Calculated properties

PET-OMat-S (machine-learned potential) gives TiCaK$_2$Se$_4$ (P-1) (P-1 order) an incompressibility of 34 GPa.